Computed values

At the r²SCAN+rVV10 level, SrLaInS4 [P21, monoclinic] shows a volume per atom of 26.3 Å^3/atom.
At the r²SCAN+rVV10 level, HgBe2Te3 [Pmn21, orthorhombic] shows a volume per atom of 25.9 Å^3/atom.
At the DFT (r2SCAN) level, NbMoAs2S4 [P21/c, monoclinic] shows a volume per atom of 20.8 Å^3/atom.
According to DFT (r2SCAN), Pd5S2 [C2/c, monoclinic] has a volume per atom of 15.2 Å^3/atom.